Relaxed structures from a DFT study of an O vacancy near the interface of Al2O3 on Si(001)

They can include metastable forms and reference structures, such as a clean host or a free molecule. Learned potentials proposed many of the starting structures, and made any amorphous part.

A reaction's end (Al54H6O92Si104), relaxed in r2SCAN:
256
Lattice="10.8885 0 0 0 10.8885 0 0.0498 0.3116 31.9149" pbc="T T T"
O 4.03 7.1 0.108
Si 0.229 5.302 0.508
Si 5.1 5.928 0.543
Si 5.994 10.437 0.496
Si 8.346 2.584 0.553
Si 7.727 8.77 0.634
Si 10.673 0.435 0.685
Si 2.559 3.206 0.671
Si 3.031 8.259 0.71
Si 6.854 1.34 1.848
Si 1.373 6.963 1.8
Si 6.803 6.98 1.838
Si 1.427 1.558 1.931
Si 9.565 4.166 1.865
Si 9.479 9.695 1.889
Si 4.093 4.346 1.981
Si 4.303 9.681 1.996
Si 2.836 0.166 3.22
Si 5.506 2.844 3.15
Si 8.208 5.594 3.154
Si 0.03 8.315 3.17
Si 0.009 2.857 3.31
Si 2.699 5.663 3.308
Si 8.199 0.139 3.351
Si 5.539 8.273 3.369
Si 6.86 4.219 4.535
Si 1.419 9.678 4.54
Si 4.153 1.539 4.594
Si 1.382 4.246 4.639
Si 9.56 6.956 4.559
Si 9.571 1.5 4.674
Si 4.107 6.959 4.666
Si 6.878 9.642 4.707
Si 5.498 5.561 5.941
Si 0.077 0.125 5.957
Si 5.49 0.16 5.984
Si 2.773 2.876 5.963
Si 8.2 2.891 5.969
Si 0.024 5.612 5.968
Si 2.753 8.341 5.971
Si 8.25 8.282 6.009
Si 1.421 1.494 7.327
Si 6.86 1.518 7.343
Si 4.145 4.224 7.318
Si 9.566 4.241 7.334
Si 6.855 6.917 7.33
Si 1.408 6.964 7.331
Si 4.119 9.681 7.337
Si 9.618 9.663 7.334
Si 2.766 0.136 8.705
Si 8.247 0.142 8.678
Si 0.044 2.858 8.678
Si 5.494 2.88 8.691
Si 2.791 5.591 8.67
Si 8.218 5.583 8.708
Si 0.07 8.32 8.705
Si 5.495 8.303 8.677
Si 4.141 1.502 10.027
Si 1.421 4.224 10.017
Si 9.586 6.97 10.042
Si 6.883 9.66 10.028
Si 9.587 1.496 10.077
Si 6.865 4.22 10.067
Si 4.152 6.935 10.058
Si 1.414 9.664 10.091
Si 5.539 0.166 11.358
Si 2.767 2.842 11.37
Si 8.199 2.845 11.434
Si 0.069 5.605 11.362
Si 5.55 5.606 11.435
Si 2.784 8.281 11.422
Si 8.23 8.31 11.422
Si 0.048 0.13 11.465
Si 4.174 4.172 12.685
Si 9.575 4.272 12.699
Si 4.208 9.674 12.676
Si 1.433 1.508 12.791
Si 6.85 1.47 12.829
Si 1.408 6.914 12.786
Si 6.926 6.957 12.843
Si 9.545 9.66 12.836
Si 10.89 2.928 14.047
Si 2.839 5.495 14.027
Si 5.466 2.859 14.149
Si 5.556 8.407 14.106
Si 2.872 10.982 14.055
Si 8.303 5.557 14.203
Si 10.907 8.263 14.161
Si 8.175 11.01 14.255
Si 4.182 6.949 15.263
Si 1.47 4.157 15.403
Si 1.461 9.662 15.372
Si 4.11 1.478 15.542
Si 9.554 1.614 15.475
Si 6.859 4.186 15.507
Si 9.632 6.912 15.663
Si 6.804 9.668 15.718
Si 0.477 0.569 16.458
Si 2.182 2.248 16.63
Si 5.732 5.888 16.644
Si 2.697 8.116 16.61
Si 0.538 5.782 16.782
Si 5.623 0.454 17.044
Si 8.036 2.712 16.958
Si 8.032 8.072 17.009
O 1.593 7.001 17.161
O 6.892 6.898 17.279
O 7.022 1.387 17.465
H 4.952 5.329 17.763
O 3.613 8.702 17.792
H 0.117 0.259 17.865
O 0.446 5.041 18.246
O 2.256 2.336 18.295
O 8.479 3.384 18.341
O 8.66 8.689 18.36
O 5.182 0.446 18.672
Al 7.059 0.86 19.333
Al 1.094 3.631 19.289
O 1.578 10.072 19.346
Al 1.69 0.891 19.422
Al 3.764 8.243 19.446
O 8.821 0.615 19.585
O 2.515 4.683 19.624
O 5.46 7.593 19.607
O 0.381 2.059 19.719
O 5.366 4.733 19.812
O 7.957 5.632 19.836
Al 1.187 6.05 19.788
Al 8.707 9.627 19.868
Al 7.852 3.803 19.982
O 2.274 7.48 20.011
O 6.729 2.392 20.108
Al 6.269 6.13 20.072
O 10.723 7.209 20.131
O 6.951 10.086 20.07
Al 4.432 0.209 20.331
Al 0.899 8.796 20.379
Al 9.859 1.59 20.628
Al 3.903 4.449 20.628
O 0.32 4.67 20.634
O 2.951 1.088 20.662
Al 9.136 6.673 20.715
O 4.316 9.412 20.656
O 10.2 9.638 20.8
Al 6.066 8.758 20.904
O 9.091 3.124 21.139
O 8.086 8.128 21.084
O 5.483 0.738 21.639
Al 5.98 2.536 21.732
O 4.265 3.071 21.67
O 6.12 6.603 21.812
O 6.954 4.093 22.03
O 10.57 0.933 22.068
O 3.402 5.514 22.058
O 1.375 9.192 22.137
Al 10.453 4.489 22.192
O 9.1 5.72 22.236
Al 3.002 1.869 22.32
O 1.643 3.078 22.491
Al 10.65 10.045 22.541
O 6.232 9.186 22.687
Al 4.652 6.51 22.771
Al 8.164 8.508 22.888
Al 6.638 10.995 22.928
O 7.188 1.815 23.017
Al 8.305 3.175 22.972
Al 2.204 4.643 23.057
O 0.736 5.605 23.129
Al 7.213 5.613 23.092
O 9.961 8.338 23.193
O 3.985 8.021 23.271
O 8.313 10.303 23.25
O 2.028 0.783 23.377
O 10.061 3.19 23.424
H 4.239 1.667 23.494
Al 0.429 1.816 23.506
Al 2.419 8.812 23.455
O 5.483 5.627 24.026
Al 10.884 7.026 23.97
O 7.635 7.192 23.957
O 7.946 4.396 24.307
Al 4.96 9.22 24.317
O 10.698 10.815 24.281
H 5.558 3.031 24.476
O 3.078 4.101 24.486
O 5.703 10.876 24.494
O 1.447 7.871 24.601
O 3.193 9.767 24.802
Al 4.78 4.35 24.903
Al 9.086 10.521 24.853
Al 4.932 1.495 25.005
Al 2.075 0.464 25.142
O 0.985 2.1 25.316
O 10.212 6.2 25.38
Al 8.841 5.098 25.612
Al 7.368 7.7 25.651
O 5.682 8.314 25.67
O 8.495 9.085 25.709
O 3.364 1.613 25.796
Al 2.259 3.189 25.903
O 8.512 0.649 26.197
Al 1.986 8.466 26.225
O 1.812 4.963 26.506
O 7.664 6.113 26.451
O 1.384 10.233 26.464
O 5.776 2.002 26.559
O 4.466 4.438 26.633
O 9.835 4.244 26.823
O 3.443 7.462 26.809
Al 0.25 5.759 26.931
Al 7.275 1.391 27.159
Al 3.295 5.745 27.16
O 0.784 7.533 27.206
Al 8.179 9.776 27.381
Al 5.16 8.124 27.451
Al 4.672 2.864 27.715
O 7.221 8.302 27.704
O 2.67 2.954 27.809
Al 0.355 10.861 27.765
Al 9.624 2.977 27.985
O 9.887 9.723 27.979
O 7.905 2.668 28.16
Al 7.574 6.598 28.186
O 7.001 10.911 28.218
O 10.564 1.518 28.348
O 5.629 6.563 28.312
O 4.645 9.435 28.411
O 9.414 6.871 28.513
Al 10.605 8.134 28.493
O 0.497 5.218 28.696
O 4.368 1.36 28.804
O 3.257 5.316 28.941
O 1.749 10.94 28.945
Al 2.641 1.548 28.971
O 5.556 3.77 28.998
Al 1.869 4.202 29.03
Al 5.412 10.772 29.134
O 7.924 5.23 29.304
Al 4.973 5.404 29.447
Al 7.248 3.64 29.54
Al 9.777 5.403 29.615
O 9.859 3.511 29.678
O 0.525 8.57 29.903
O 1.586 2.662 29.963
Al 10.781 2.056 30.19
Al 1.367 9.931 30.384
O 5.691 10.939 30.847
O 0.339 0.403 31.034
O 5.528 5.551 31.056
O 7.514 3.158 31.16
O 10.269 6.013 31.16
H 8.199 8.707 31.164
H 3.441 2.913 31.508
O 2.604 9.618 31.496
O 9.76 1.983 31.886
O 1.51 4.583 31.905

A reaction's end (Al54H6O92Si104), relaxed in HSE06:
256
Lattice="10.8885 0 0 0 10.8885 0 0.0498 0.3116 31.9149" pbc="T T T"
O 1.447 4.253 0.071
O 4.019 7.103 0.142
Si 0.226 5.293 0.546
Si 5.094 5.934 0.549
Si 5.994 10.426 0.539
Si 8.362 2.58 0.579
Si 10.682 0.443 0.702
Si 2.553 3.194 0.719
Si 3.019 8.259 0.734
Si 7.729 8.771 0.68
Si 1.371 6.96 1.827
Si 6.862 1.338 1.869
Si 9.56 4.165 1.898
Si 6.795 6.978 1.861
Si 9.487 9.703 1.915
Si 1.422 1.555 1.976
Si 4.104 4.346 1.996
Si 4.295 9.677 2.024
Si 2.837 0.165 3.25
Si 5.515 2.847 3.166
Si 8.202 5.596 3.176
Si 0.033 8.32 3.191
Si 0.007 2.861 3.34
Si 2.707 5.664 3.323
Si 8.206 0.143 3.371
Si 5.536 8.272 3.39
Si 4.158 1.546 4.609
Si 6.86 4.221 4.555
Si 9.559 6.962 4.572
Si 1.421 9.679 4.562
Si 9.57 1.506 4.698
Si 1.387 4.251 4.653
Si 4.107 6.96 4.686
Si 6.88 9.645 4.718
Si 0.08 0.132 5.971
Si 5.496 0.167 5.993
Si 2.778 2.884 5.973
Si 8.201 2.899 5.986
Si 0.028 5.621 5.976
Si 5.5 5.566 5.955
Si 2.756 8.345 5.987
Si 8.252 8.289 6.019
Si 1.426 1.504 7.333
Si 4.146 4.231 7.327
Si 9.572 4.25 7.34
Si 6.859 6.926 7.337
Si 1.41 6.971 7.34
Si 4.125 9.691 7.343
Si 9.62 9.671 7.341
Si 6.862 1.525 7.353
Si 2.772 0.148 8.706
Si 8.253 0.152 8.682
Si 0.051 2.87 8.68
Si 5.495 2.889 8.694
Si 2.796 5.602 8.675
Si 8.225 5.594 8.708
Si 0.074 8.332 8.707
Si 5.502 8.315 8.679
Si 4.144 1.512 10.028
Si 1.429 4.235 10.018
Si 9.59 6.982 10.039
Si 6.89 9.671 10.028
Si 9.593 1.511 10.073
Si 6.867 4.234 10.058
Si 4.157 6.95 10.056
Si 1.419 9.679 10.085
Si 5.547 0.179 11.353
Si 2.776 2.855 11.37
Si 8.199 2.86 11.421
Si 0.077 5.62 11.352
Si 5.559 5.623 11.425
Si 2.791 8.303 11.412
Si 8.237 8.32 11.418
Si 0.056 0.147 11.455
Si 4.191 4.187 12.675
Si 9.571 4.292 12.676
Si 4.214 9.691 12.669
Si 1.438 1.523 12.785
Si 6.853 1.49 12.817
Si 1.417 6.936 12.767
Si 6.93 6.971 12.835
Si 9.553 9.679 12.819
Si 10.88 2.944 14.017
Si 2.855 5.522 13.997
Si 2.89 11.01 14.048
Si 5.483 2.882 14.147
Si 0.031 8.288 14.136
Si 5.559 8.42 14.096
Si 8.311 5.574 14.187
Si 8.177 11.023 14.229
Si 1.461 4.193 15.338
Si 4.201 6.951 15.261
Si 1.489 9.67 15.347
Si 9.552 1.624 15.445
Si 4.121 1.512 15.54
Si 6.888 4.198 15.508
Si 9.633 6.947 15.629
Si 6.806 9.693 15.694
Si 0.506 0.599 16.384
Si 2.166 2.302 16.566
Si 5.761 5.899 16.645
Si 2.716 8.124 16.596
Si 0.538 5.816 16.718
Si 5.639 0.477 17.035
Si 8.055 2.702 16.957
Si 8.037 8.105 16.982
O 1.591 7.024 17.108
O 6.902 6.935 17.251
O 7.032 1.396 17.465
H 0.164 0.339 17.813
H 5.015 5.332 17.784
O 3.608 8.685 17.804
O 2.13 2.39 18.231
O 0.445 5.073 18.171
O 8.538 3.352 18.336
O 8.651 8.729 18.326
O 5.194 0.45 18.664
Al 1.601 0.893 19.29
Al 0.967 3.659 19.27
O 1.496 10.074 19.312
Al 7.035 0.848 19.359
Al 3.735 8.217 19.456
O 8.788 0.588 19.609
O 2.382 4.68 19.708
Al 1.103 6.076 19.745
O 5.417 7.549 19.677
O 0.338 2.054 19.751
O 5.245 4.74 19.853
O 7.911 5.574 19.859
Al 8.678 9.576 19.878
Al 7.915 3.759 19.974
O 2.221 7.487 19.996
O 6.717 2.415 20.086
O 10.674 7.253 20.108
O 6.933 10.056 20.091
Al 6.228 6.074 20.154
Al 4.39 0.23 20.306
Al 0.856 8.807 20.369
O 2.877 1.106 20.538
O 0.057 4.756 20.495
O 4.273 9.432 20.627
Al 9.834 1.525 20.666
Al 3.799 4.463 20.675
Al 9.154 6.561 20.74
O 10.165 9.642 20.818
Al 6.013 8.757 20.905
O 8.092 8.067 21.084
O 9.096 3.071 21.173
O 5.467 0.754 21.597
Al 5.958 2.551 21.719
O 4.165 3.034 21.696
O 6.129 6.567 21.875
O 6.93 4.069 22.044
O 10.506 0.891 22.128
Al 2.666 2.016 22.065
O 3.408 5.55 22.086
O 1.351 9.206 22.148
O 1.511 3.355 22.187
Al 10.551 4.386 22.174
O 9.105 5.635 22.277
Al 10.596 10 22.549
O 6.181 9.194 22.672
O 7.248 1.773 22.923
Al 4.684 6.455 22.855
Al 8.15 8.443 22.873
Al 6.648 10.993 22.886
Al 8.315 3.172 22.954
Al 2.194 4.715 23.061
Al 7.205 5.56 23.129
O 0.727 5.653 23.084
O 9.948 8.319 23.215
H 4.033 1.063 23.277
O 3.994 7.961 23.319
O 8.288 10.233 23.263
O 1.931 1.045 23.354
H 4.229 1.789 23.401
Al 2.426 8.753 23.423
O 10.07 3.137 23.477
Al 0.226 1.661 23.702
Al 10.872 7.009 23.978
O 7.605 7.165 23.971
O 5.476 5.486 24.056
O 7.956 4.349 24.323
Al 4.964 9.258 24.266
O 10.634 10.812 24.322
O 3.002 4.027 24.435
O 5.714 10.929 24.451
O 1.45 7.866 24.612
O 3.21 9.898 24.55
Al 4.825 4.043 24.772
Al 9.023 10.451 24.876
Al 2.163 0.464 25.106
Al 5.126 1.588 25.117
O 0.988 2.003 25.444
O 10.239 6.148 25.378
Al 8.846 5.07 25.615
O 3.44 1.564 25.734
Al 7.339 7.678 25.664
O 5.669 8.357 25.654
O 8.512 9.015 25.732
Al 2.32 3.124 25.898
O 8.475 0.56 26.241
Al 1.93 8.38 26.273
O 1.464 10.175 26.437
O 1.833 4.899 26.547
O 7.691 6.102 26.457
O 4.451 4.328 26.562
O 5.837 1.926 26.72
O 9.835 4.22 26.832
O 3.431 7.432 26.785
Al 0.261 5.698 26.929
Al 3.371 5.684 27.092
O 0.747 7.475 27.227
Al 7.331 1.329 27.294
Al 5.158 8.121 27.441
Al 8.202 9.733 27.4
Al 4.692 2.853 27.749
O 7.203 8.274 27.689
Al 0.403 10.861 27.724
O 2.705 2.881 27.79
O 9.933 9.712 27.948
Al 9.655 2.979 28.026
O 7.951 2.636 28.233
Al 7.58 6.578 28.188
O 5.618 6.537 28.274
O 7.061 10.845 28.329
O 10.589 1.508 28.353
O 4.663 9.422 28.42
Al 10.601 8.123 28.517
O 9.388 6.893 28.582
O 0.486 5.196 28.692
O 4.388 1.345 28.871
Al 1.883 4.179 28.919
O 3.279 5.279 28.886
O 1.76 10.93 28.943
Al 2.665 1.53 28.996
O 5.575 3.771 29.017
Al 5.425 10.742 29.18
O 7.937 5.212 29.303
Al 4.973 5.4 29.439
Al 7.261 3.634 29.573
Al 9.786 5.401 29.641
O 9.886 3.505 29.713
O 1.613 2.68 29.939
O 0.534 8.576 29.908
Al 10.82 2.057 30.197
Al 1.37 9.934 30.391
O 5.686 10.902 30.894
O 5.511 5.585 31.048
O 0.369 0.421 31.055
O 7.525 3.179 31.198
O 10.286 5.999 31.186
H 8.202 8.712 31.213
O 2.586 9.611 31.521
H 3.41 2.884 31.551
O 9.772 1.983 31.91

A reaction's end (Al54H6O92Si104), relaxed in HSE06:
256
Lattice="10.8885 0 0 0 10.8885 0 0.0498 0.3116 31.9149" pbc="T T T"
O 1.439 4.256 0.05
O 4.012 7.095 0.135
Si 0.214 5.294 0.531
Si 5.986 10.433 0.512
Si 8.345 2.585 0.559
Si 5.087 5.928 0.551
Si 10.668 0.45 0.694
Si 2.542 3.197 0.711
Si 3.013 8.25 0.732
Si 7.717 8.773 0.666
Si 1.361 6.956 1.822
Si 6.851 1.339 1.855
Si 9.548 4.167 1.885
Si 6.787 6.981 1.856
Si 9.474 9.706 1.905
Si 1.412 1.557 1.968
Si 4.091 4.344 1.996
Si 4.291 9.679 2.007
Si 2.83 0.164 3.239
Si 5.505 2.844 3.161
Si 8.194 5.597 3.17
Si 0.022 8.32 3.183
Si 10.883 2.862 3.332
Si 2.695 5.661 3.323
Si 8.194 0.145 3.363
Si 5.528 8.276 3.382
Si 6.852 4.218 4.548
Si 4.15 1.541 4.604
Si 9.552 6.96 4.568
Si 1.414 9.676 4.555
Si 9.561 1.504 4.692
Si 1.377 4.247 4.652
Si 4.099 6.96 4.68
Si 6.873 9.645 4.715
Si 5.493 5.564 5.949
Si 0.073 0.129 5.966
Si 5.487 0.164 5.992
Si 2.771 2.878 5.971
Si 8.193 2.896 5.982
Si 0.019 5.617 5.976
Si 2.748 8.342 5.983
Si 8.245 8.286 6.016
Si 1.419 1.497 7.333
Si 4.141 4.226 7.324
Si 9.564 4.245 7.34
Si 6.853 6.92 7.335
Si 1.405 6.966 7.339
Si 4.118 9.685 7.343
Si 9.616 9.666 7.34
Si 6.856 1.521 7.352
Si 2.766 0.14 8.708
Si 8.247 0.147 8.681
Si 0.044 2.863 8.68
Si 5.492 2.884 8.695
Si 2.791 5.595 8.674
Si 8.218 5.589 8.711
Si 0.069 8.326 8.709
Si 5.495 8.308 8.679
Si 4.141 1.506 10.028
Si 1.424 4.227 10.017
Si 9.587 6.974 10.043
Si 6.885 9.664 10.027
Si 9.589 1.5 10.077
Si 6.865 4.225 10.066
Si 4.153 6.94 10.058
Si 1.415 9.669 10.092
Si 5.543 0.172 11.354
Si 2.769 2.846 11.37
Si 8.201 2.851 11.43
Si 0.074 5.611 11.357
Si 5.553 5.614 11.432
Si 2.787 8.287 11.42
Si 8.233 8.315 11.419
Si 0.052 0.137 11.463
Si 4.178 4.178 12.679
Si 9.58 4.278 12.689
Si 4.214 9.679 12.67
Si 1.438 1.512 12.79
Si 6.853 1.477 12.822
Si 1.413 6.919 12.78
Si 6.931 6.963 12.838
Si 9.55 9.666 12.829
Si 10.892 2.933 14.038
Si 2.845 5.501 14.019
Si 2.884 10.99 14.048
Si 5.472 2.869 14.141
Si 0.026 8.27 14.15
Si 5.562 8.413 14.098
Si 8.314 5.565 14.191
Si 8.181 11.017 14.241
Si 4.195 6.948 15.257
Si 1.471 4.163 15.388
Si 1.477 9.663 15.355
Si 4.12 1.489 15.533
Si 9.56 1.616 15.461
Si 6.875 4.192 15.493
Si 9.642 6.92 15.65
Si 6.814 9.678 15.702
Si 0.494 0.576 16.43
Si 2.184 2.256 16.61
Si 5.755 5.894 16.634
Si 2.708 8.114 16.598
Si 0.545 5.787 16.77
Si 8.045 2.713 16.945
Si 5.641 0.465 17.029
Si 8.045 8.086 16.993
O 1.597 7.006 17.13
O 6.905 6.917 17.256
O 7.036 1.392 17.452
H 0.144 0.271 17.841
H 4.996 5.326 17.763
O 3.609 8.691 17.792
O 0.463 5.053 18.237
O 2.231 2.344 18.275
O 8.486 3.385 18.326
O 8.669 8.704 18.341
O 5.198 0.453 18.654
Al 7.065 0.864 19.326
Al 1.088 3.633 19.285
Al 1.689 0.896 19.414
Al 3.757 8.239 19.445
O 1.56 10.08 19.354
O 8.823 0.614 19.587
O 2.501 4.678 19.65
O 5.449 7.581 19.632
O 0.384 2.06 19.728
O 5.345 4.739 19.813
O 7.948 5.623 19.84
Al 1.176 6.05 19.786
Al 8.708 9.623 19.859
Al 7.865 3.796 19.968
O 2.261 7.482 20.004
O 6.955 10.084 20.05
O 6.731 2.399 20.095
Al 6.263 6.119 20.096
O 10.715 7.208 20.132
Al 4.444 0.22 20.309
Al 0.89 8.797 20.38
O 2.964 1.098 20.64
Al 9.861 1.583 20.63
Al 3.895 4.448 20.641
O 0.294 4.671 20.619
O 4.317 9.426 20.63
Al 9.13 6.667 20.716
O 10.191 9.633 20.806
Al 6.062 8.773 20.888
O 9.086 3.114 21.133
O 8.079 8.122 21.075
O 5.498 0.738 21.617
Al 5.986 2.535 21.723
O 4.269 3.068 21.674
O 6.125 6.582 21.83
O 6.954 4.086 22.034
O 10.561 0.925 22.074
O 3.404 5.511 22.073
O 1.365 9.179 22.141
Al 10.45 4.49 22.185
O 9.097 5.715 22.235
Al 3.004 1.865 22.308
O 1.649 3.078 22.485
Al 10.645 10.037 22.546
O 6.23 9.185 22.67
Al 4.658 6.503 22.784
Al 8.155 8.499 22.881
Al 6.636 10.991 22.921
O 7.188 1.81 23.008
Al 8.306 3.173 22.96
Al 2.202 4.638 23.059
O 0.736 5.601 23.12
Al 7.213 5.604 23.096
O 9.953 8.329 23.194
O 3.986 8.017 23.27
O 8.306 10.292 23.255
O 2.023 0.782 23.361
O 10.063 3.188 23.407
H 4.246 1.65 23.476
Al 0.436 1.82 23.491
Al 2.413 8.798 23.453
O 5.481 5.614 24.037
Al 10.88 7.019 23.967
O 7.628 7.188 23.956
O 7.955 4.39 24.304
Al 4.951 9.216 24.316
O 10.699 10.799 24.284
H 5.558 3.015 24.472
O 3.07 4.101 24.492
O 5.692 10.867 24.48
O 1.445 7.858 24.6
O 3.18 9.758 24.792
Al 4.775 4.333 24.9
Al 9.087 10.501 24.853
Al 4.925 1.481 25
Al 2.057 0.454 25.126
O 0.986 2.096 25.301
O 10.225 6.182 25.376
Al 8.846 5.093 25.61
Al 7.364 7.696 25.65
O 5.679 8.315 25.669
O 8.498 9.068 25.706
O 3.356 1.597 25.776
Al 2.269 3.168 25.896
O 8.494 0.617 26.201
Al 1.982 8.459 26.224
O 7.676 6.113 26.447
O 1.82 4.939 26.538
O 1.388 10.228 26.471
O 5.77 1.983 26.56
O 4.472 4.426 26.63
O 9.833 4.237 26.823
O 3.442 7.456 26.808
Al 0.252 5.75 26.933
Al 7.269 1.376 27.166
Al 3.311 5.739 27.157
O 0.781 7.524 27.204
Al 8.179 9.775 27.369
Al 5.167 8.121 27.454
Al 4.682 2.857 27.721
O 7.221 8.296 27.693
O 2.69 2.931 27.793
Al 0.36 10.853 27.777
Al 9.623 2.972 27.988
O 9.886 9.721 27.965
O 7.906 2.656 28.157
Al 7.581 6.594 28.18
O 7.003 10.901 28.227
O 10.57 1.517 28.348
O 5.634 6.556 28.307
O 4.659 9.425 28.423
O 9.413 6.873 28.525
Al 10.601 8.134 28.485
O 0.492 5.214 28.694
O 4.376 1.356 28.817
O 3.267 5.303 28.93
Al 2.651 1.547 28.974
O 5.567 3.766 29
Al 1.874 4.196 28.97
O 1.752 10.946 28.957
Al 5.418 10.762 29.148
O 7.931 5.225 29.296
Al 4.981 5.399 29.446
Al 7.261 3.635 29.541
Al 9.781 5.401 29.619
O 9.857 3.505 29.676
O 1.595 2.679 29.941
O 0.514 8.598 29.885
Al 10.796 2.064 30.187
Al 1.363 9.94 30.395
O 5.693 10.927 30.862
O 0.35 0.423 31.048
O 5.51 5.564 31.059
O 7.52 3.167 31.166
O 10.274 5.996 31.169
H 8.195 8.706 31.202
H 3.402 2.889 31.543
O 2.574 9.602 31.523
O 9.763 1.994 31.896
